formula; symmetry; system; method; remark; lattice thermal conductivity at 300 K (free paths limited by boundaries to 20 nm) [W/(m K)]; lattice thermal conductivity at 300 K (free paths limited by boundaries to 100 nm) [W/(m K)]; lattice thermal conductivity at 300 K (free paths limited by boundaries to 1000 nm) [W/(m K)]
4H-SiC; P63mc; interstitial Pt, 4H polytype, neutral, 1e20 defects/cm³, averaged over directions; HSE06 (partly with r2SCAN force constants) + T-matrix and Boltzmann transport; "the same calculation in r2SCAN missed its lab check; from a small supercell, whose images affect the defect strongly"; 22.3; 40.9; 56.7